SiO2 on Si(110), Si atom (bonded to 3 O at 1.60 to 1.64 Å and 1 Si at 2.42 Å; 1.2 Å from the defect's centre; 1.8 Å into the amorphous SiO2 from the interface) at an O vacancy (charge 0; 0.6 Å into the amorphous SiO2 from the interface) in a stack by r2SCAN ΔSCF on HSE06 geometries (remark: atoms' shifts narrowly missed their lab check; one small model of the interface; the frozen core made Si's shifts 12% too large in test molecules) → ΔBE (Si 2p, same atom, with defect minus without) -0.76 eV